Calculated properties

gas-phase dissociative electron attachment e⁻ + Nb(NtBu)(OH) → Nb(NtBu) + OH⁻ | r2SCAN-D4//ωB97X-D3(BJ) (remark: not checked against measurements; a ground state's spin is unsure) | 0 K thermochemical threshold energy: 3.12 eV
gas-phase OH⁺ formation via e⁻ + Hf(OH)2 → Hf(OH) + OH⁺ + 2e⁻ | CCSD(T)//ωB97X-D3(BJ) (remark: not checked against measurements) | 0 K thermochemical threshold energy: 18.60 eV
gas-phase dissociative electron attachment e⁻ + AlEt2 → AlEt + C2H5⁻ | B2GP-PLYP-D3(BJ)//ωB97X-D3(BJ) (remark: not checked against measurements) | 0 K thermochemical threshold energy: 1.98 eV
electron-induced ion-pair dissociation of gaseous SiH(NSi2H6) into the SiH⁻ anion and a rearranged NSi2H6⁺ cation | B2GP-PLYP-D3(BJ)//ωB97X-D3(BJ) (remark: not checked against measurements) | 0 K thermochemical threshold energy: 9.24 eV
the gas-phase dissociative electron attachment e⁻ + Ta(NtBu)Br → Ta(NtBu) + Br⁻ | B2GP-PLYP-D3(BJ)//ωB97X-D3(BJ) (remark: not checked against measurements; a ground state's spin is unsure) | 0 K thermochemical threshold energy: 0.68 eV
gas-phase DI process e⁻ + CH3CHFCH3 → 2e⁻ + CH3CHF⁺ + CH3, parent molecule: 2-fluoropropane | r2SCAN-D4//ωB97X-D3(BJ) | 0 K thermochemical threshold energy: 11.46 eV
the gas-phase dissociative electron attachment e⁻ + RhCp(py) → Rh(py)⁻ (rearranged) + Cp, py: pyridine | ωB97M-V//ωB97X-D3(BJ) (remark: not checked against measurements) | 0 K thermochemical threshold energy: 3.19 eV
gas-phase dissociative ionization e⁻ + AsH2(NEtMe) → AsH(NEtMe) + H⁺ + 2 e⁻ | r2SCAN-D4//ωB97X-D3(BJ) (remark: not checked against measurements) | 0 K thermochemical threshold energy: 16.32 eV
electron attachment to an isolated Mo(NH2)3 molecule with dissociation into neutral Mo(NH2)2 and the NH2⁻ anion | PBE0-D3(BJ)//ωB97X-D3(BJ) (remark: not checked against measurements) | 0 K thermochemical threshold energy: 2.98 eV
gas-phase ion-pair formation e⁻ + n-C3F7OCH3 → n-C3F7⁻ + OCH3⁺ (rearranged) + e⁻, parent molecule: heptafluoropropyl methyl ether | PBE0-D3(BJ)//ωB97X-D3(BJ) (remark: not checked against measurements) | 0 K thermochemical threshold energy: 9.63 eV
gas-phase dissociative ionization e⁻ + disilazane → SiH3NHSiH2 + H⁺ + 2 e⁻ | PBE0-D3(BJ)//ωB97X-D3(BJ) (remark: not checked against measurements) | 0 K thermochemical threshold energy: 17.29 eV
gas-phase dissociative ionization e⁻ + Hacac → CH3C(OH)CHCO + CH3⁺ + 2 e⁻, parent molecule: acetylacetone (enol) | B2GP-PLYP-D3(BJ)//ωB97X-D3(BJ) (remark: this method's mean absolute error is over its lab check's limit) | 0 K thermochemical threshold energy: 13.46 eV